Computed values

Q: What does r²SCAN give for Ba3Bi2InO9 (P-3m1)?
A: The Ba 5p electron count per atom (filled states) is 5.9, the centroid of the occupied Ba 5p PDOS (E_F = 0) is -12.35 eV, the Bi 6s electron count per atom (filled states) is 1.1, the centroid of the occupied Bi 6s PDOS (E_F = 0) is -9.60 eV, the Bi 6p electron count per atom (filled states) is 1.1 and the centroid of the occupied Bi 6p PDOS (E_F = 0) is -5.32 eV.

Q: What does r²SCAN give for AcAlF6 (R-3m)?
A: The F 2p electron count per atom (filled states) is 5.6 and the occupied F 2p band centre relative to the VBM is -2.04 eV.

Q: What does r²SCAN give for PaPSe (I4/mmm)?
A: The Pa 6d electron count per atom (filled states) is 2.8, the Pa 5f electron count per atom (filled states) is 1.8, the centroid of the occupied Pa 5f PDOS (E_F = 0) is -1.68 eV, the P 3p electron count per atom (filled states) is 3.2, the centroid of the occupied P 3p PDOS (E_F = 0) is -3.72 eV and the Se 4p electron count per atom (filled states) is 4.3.

Q: What does r²SCAN give for CsGdO2 (R-3m)?
A: The Cs 5p electron count per atom (filled states) is 5.9, the occupied Cs 5p band centre relative to the VBM is -8.05 eV, the Gd 5d electron count per atom (filled states) is 1.2, the occupied Gd 5d band centre relative to the VBM is -1.69 eV, the Gd 4f electron count per atom (filled states) is 7.1 and the occupied Gd 4f band centre relative to the VBM is -2.16 eV.

Q: What does r²SCAN+rVV10 give for Sr3As4 (Fdd2)?
A: The As 4s electron count per atom (filled states) is 1.7, the occupied As 4s band centre relative to the VBM is -10.07 eV, the As 4p electron count per atom (filled states) is 4.1 and the occupied As 4p band centre relative to the VBM is -2.06 eV.

Task: estimate the r²SCAN result for Fe5Rh6Ge (P2/m).
Answer: Fe 3d electron count per atom (filled states) 6.4, centroid of the occupied Fe 3d PDOS (E_F = 0) -3.87 eV, Rh 4d electron count per atom (filled states) 8.4, centroid of the occupied Rh 4d PDOS (E_F = 0) -3.15 eV, Ge 4s electron count per atom (filled states) 1.4 and centroid of the occupied Ge 4s PDOS (E_F = 0) -10.10 eV

Task: estimate the r²SCAN result for KVO(SO4)2 (P212121).
Answer: O 2p electron count per atom (filled states) 4.8 and occupied O 2p band centre relative to the VBM -2.79 eV

Task: estimate the r²SCAN result for Sr2MnPt4Sn3 (P-4m2).
Answer: Sn 5p electron count per atom (filled states) 3.0 and centroid of the occupied Sn 5p PDOS (E_F = 0) -3.32 eV

Q: What does r²SCAN+rVV10 give for C10H9BrO5 (P-1)?
A: The Br 4p electron count per atom (filled states) is 5.0 and the occupied Br 4p band centre relative to the VBM is -2.86 eV.

Task: estimate the r²SCAN+rVV10 result for Sr6RhPt (Amm2).
Answer: Rh 4d electron count per atom (filled states) 9.1, centroid of the occupied Rh 4d PDOS (E_F = 0) -1.56 eV, Pt 5d electron count per atom (filled states) 9.6 and centroid of the occupied Pt 5d PDOS (E_F = 0) -2.87 eV

Task: estimate the r²SCAN result for Ca4ZrTa3N8 (R-3m).
Answer: Zr 4d electron count per atom (filled states) 2.2, centroid of the occupied Zr 4d PDOS (E_F = 0) -4.72 eV, Ta 5d electron count per atom (filled states) 2.9, centroid of the occupied Ta 5d PDOS (E_F = 0) -4.83 eV, N 2p electron count per atom (filled states) 4.4 and centroid of the occupied N 2p PDOS (E_F = 0) -4.59 eV

Q: What does r²SCAN give for Ga3Sn2 (R-3m)?
A: The Ga 4s electron count per atom (filled states) is 1.2, the centroid of the occupied Ga 4s PDOS (E_F = 0) is -5.95 eV, the Ga 4p electron count per atom (filled states) is 1.9, the centroid of the occupied Ga 4p PDOS (E_F = 0) is -3.82 eV, the Sn 5s electron count per atom (filled states) is 1.5 and the centroid of the occupied Sn 5s PDOS (E_F = 0) is -6.81 eV.

Task: estimate the r²SCAN+rVV10 result for C22H24N2O6S (P1).
Answer: C 2p electron count per atom (filled states) 2.9, occupied C 2p band centre relative to the VBM -4.36 eV, H 1s electron count per atom (filled states) 0.7, occupied H 1s band centre relative to the VBM -5.01 eV, O 2p electron count per atom (filled states) 4.5 and occupied O 2p band centre relative to the VBM -3.36 eV

Task: estimate the r²SCAN+rVV10 result for Yb3Cu2O4Br2 (I4/mmm).
Answer: Yb 5d electron count per atom (filled states) 1.1, centroid of the occupied Yb 5d PDOS (E_F = 0) -5.43 eV, Yb 4f electron count per atom (filled states) 13.6, centroid of the occupied Yb 4f PDOS (E_F = 0) -0.71 eV, Cu 3d electron count per atom (filled states) 9.4 and centroid of the occupied Cu 3d PDOS (E_F = 0) -3.01 eV

Task: estimate the r²SCAN result for Au2B2SeS3 (C2).
Answer: Au 5d electron count per atom (filled states) 9.7, occupied Au 5d band centre relative to the VBM -3.40 eV, B 2p electron count per atom (filled states) 2.3, Se 4p electron count per atom (filled states) 4.3, occupied Se 4p band centre relative to the VBM -3.98 eV and S 3p electron count per atom (filled states) 4.4

Task: estimate the r²SCAN+rVV10 result for PdRh3Te8 (C2/m).
Answer: Pd 4d electron count per atom (filled states) 9.1, centroid of the occupied Pd 4d PDOS (E_F = 0) -3.73 eV, Rh 4d electron count per atom (filled states) 8.4, centroid of the occupied Rh 4d PDOS (E_F = 0) -2.61 eV, Te 5s electron count per atom (filled states) 1.8 and centroid of the occupied Te 5s PDOS (E_F = 0) -11.50 eV

Q: What does r²SCAN+U give for ZnNiF6 (R-3)?
A: The Zn 3d electron count per atom (filled states) is 9.9, the occupied Zn 3d band centre relative to the VBM is -2.73 eV, the Ni 3d electron count per atom (filled states) is 7.7, the occupied Ni 3d band centre relative to the VBM is -3.65 eV, the F 2p electron count per atom (filled states) is 5.6 and the occupied F 2p band centre relative to the VBM is -2.11 eV.

Task: estimate the r²SCAN result for LaPt2P2 (I4/mmm).
Answer: La 5d electron count per atom (filled states) 2.2, centroid of the occupied La 5d PDOS (E_F = 0) -3.80 eV, La 4f electron count per atom (filled states) 0.2, centroid of the occupied La 4f PDOS (E_F = 0) -2.51 eV, Pt 5d electron count per atom (filled states) 8.8 and centroid of the occupied Pt 5d PDOS (E_F = 0) -4.45 eV

Task: estimate the r²SCAN+U result for LiTlCuF6 (C2/c).
Answer: Tl 6s electron count per atom (filled states) 0.6, occupied Tl 6s band centre relative to the VBM -5.96 eV, Tl 6p electron count per atom (filled states) 0.5, occupied Tl 6p band centre relative to the VBM -3.90 eV, Cu 3d electron count per atom (filled states) 9.1 and occupied Cu 3d band centre relative to the VBM -2.99 eV

Task: estimate the r²SCAN result for Ni5RuPt4 (P4/mmm).
Answer: Ni 3d electron count per atom (filled states) 8.7, centroid of the occupied Ni 3d PDOS (E_F = 0) -2.03 eV, Ru 4d electron count per atom (filled states) 7.2, centroid of the occupied Ru 4d PDOS (E_F = 0) -3.18 eV, Pt 5d electron count per atom (filled states) 9.0 and centroid of the occupied Pt 5d PDOS (E_F = 0) -3.76 eV

Task: estimate the r²SCAN+rVV10 result for Y3NTe3 (P21/c).
Answer: Te 5p electron count per atom (filled states) 4.7 and occupied Te 5p band centre relative to the VBM -2.13 eV

Task: estimate the r²SCAN result for BaPdZn3 (Pm-3m).
Answer: Ba 5p electron count per atom (filled states) 6.0, centroid of the occupied Ba 5p PDOS (E_F = 0) -14.31 eV, Pd 4d electron count per atom (filled states) 9.6, centroid of the occupied Pd 4d PDOS (E_F = 0) -3.67 eV, Zn 3d electron count per atom (filled states) 10 and centroid of the occupied Zn 3d PDOS (E_F = 0) -7.37 eV

Task: estimate the r²SCAN result for BaMg3In3 (Pmmn).
Answer: Ba 5p electron count per atom (filled states) 6.0, centroid of the occupied Ba 5p PDOS (E_F = 0) -13.81 eV, In 5s electron count per atom (filled states) 1.5, centroid of the occupied In 5s PDOS (E_F = 0) -5.47 eV, In 5p electron count per atom (filled states) 3.1 and centroid of the occupied In 5p PDOS (E_F = 0) -1.90 eV

Task: estimate the r²SCAN+rVV10 result for NiSbSe4 (P2/m).
Answer: Ni 3d electron count per atom (filled states) 8.6, centroid of the occupied Ni 3d PDOS (E_F = 0) -2.84 eV, Sb 5s electron count per atom (filled states) 1.6, centroid of the occupied Sb 5s PDOS (E_F = 0) -10.15 eV, Sb 5p electron count per atom (filled states) 2.6 and Se 4p electron count per atom (filled states) 4.4

Task: estimate the r²SCAN result for CaY2SnC (P4/mmm).
Answer: Y 4d electron count per atom (filled states) 2.0, Sn 5s electron count per atom (filled states) 1.5, centroid of the occupied Sn 5s PDOS (E_F = 0) -7.11 eV, Sn 5p electron count per atom (filled states) 3.6, centroid of the occupied Sn 5p PDOS (E_F = 0) -1.72 eV and C 2p electron count per atom (filled states) 3.6

Q: What does r²SCAN give for Ba2Pd8As (Amm2)?
A: The As 4p electron count per atom (filled states) is 3.7 and the centroid of the occupied As 4p PDOS (E_F = 0) is -4.06 eV.

Task: estimate the r²SCAN result for Bi2MnGeS6 (R3).
Answer: Bi 6s electron count per atom (filled states) 2.0, occupied Bi 6s band centre relative to the VBM -10.31 eV, Bi 6p electron count per atom (filled states) 2.1, Mn 3d electron count per atom (filled states) 5.3, occupied Mn 3d band centre relative to the VBM -2.92 eV and Ge 4s electron count per atom (filled states) 1.3

Q: What does r²SCAN+rVV10 give for Cs3LaY2S6 (C2/m)?
A: The S 3p electron count per atom (filled states) is 5.0 and the occupied S 3p band centre relative to the VBM is -1.18 eV.

Q: What does r²SCAN+rVV10 give for TlPb2AcBr8 (P2/m)?
A: The Tl 6s electron count per atom (filled states) is 2.0, the occupied Tl 6s band centre relative to the VBM is -3.24 eV, the Tl 6p electron count per atom (filled states) is 0.8, the Pb 6s electron count per atom (filled states) is 2.0, the occupied Pb 6s band centre relative to the VBM is -6.71 eV and the Pb 6p electron count per atom (filled states) is 1.3.

Task: estimate the r²SCAN+rVV10 result for C32H36Br2N4 (P-1).
Answer: Br 4p electron count per atom (filled states) 5.0 and occupied Br 4p band centre relative to the VBM -3.16 eV

Task: estimate the r²SCAN result for Ag2AuAsS4 (I-4).
Answer: Ag 4d electron count per atom (filled states) 9.8, occupied Ag 4d band centre relative to the VBM -3.40 eV, Au 5d electron count per atom (filled states) 9.7, occupied Au 5d band centre relative to the VBM -3.26 eV, As 4s electron count per atom (filled states) 1.5 and occupied As 4s band centre relative to the VBM -13.35 eV

Q: What does r²SCAN give for Au3Sn2Bi (P21/m)?
A: The Bi 6s electron count per atom (filled states) is 1.9, the centroid of the occupied Bi 6s PDOS (E_F = 0) is -11.06 eV, the Bi 6p electron count per atom (filled states) is 3.2 and the centroid of the occupied Bi 6p PDOS (E_F = 0) is -3.25 eV.